Computed values

One H2 molecule in amorphous phase of SiO2 (at rest in the deepest energy well of a single cell, centered 3.06 Å from the closest atom of the undisturbed matrix, with a closest contact of 2.78 Å between H and O) was studied in r2SCAN+rVV10 (remark: a learned potential made the glass), where its net charge of the molecule from Bader analysis equals 0.00 e, its intramolecular bond length equals 0.746 Å, its maximum displacement d_max of any glass atom equals 0.02 Å and its deformation energy of the glass equals 0.00 eV. Within r2SCAN+rVV10, one H2O molecule in hydrogenated amorphous silicon carbonitride (SiCN:H) with 39% H (modelled as Si36N22C28H54) (at one cell's bottleneck, in a ring of 13 Si, 10 C and 3 N atoms, centred 1.92 Å from the nearest atom of the undisturbed glass, closest contact H to H 1.95 Å, at the transition state) (remark: the glass is a bond-switching model; for the intact gas, which may also react with the glass) is found to have a net charge of the molecule from Bader analysis of -0.02 e, a longest molecular bond length of 0.966 Å, a maximum displacement d_max of any glass atom of 0.84 Å and a deformation energy of the glass of 0.22 eV.